Calculated properties

4H-carborundum
functional: GGA-PBEsol
mean electron effective mass: 0.35 m_e
expt.: electron mass 0.36 m_e (4H, conductivity)